{"formula": "hafnia", "sg": "Pca21", "case": "point defect Sc_Hf, charge 0, spin 1/2, about C1 symmetry", "xc": "DD-PBE0 on HSE06 geometries", "remark": "a lower, rearranged state exists; the electron may be partly the host's own", "combined contribution of all hafnium atoms to the net spin magnetisation [electrons]": -0.03, "combined contribution of all oxygen atoms to the net spin magnetisation [electrons]": 1.04, "combined contribution of all scandium atoms to the net spin magnetisation [electrons]": -0.01}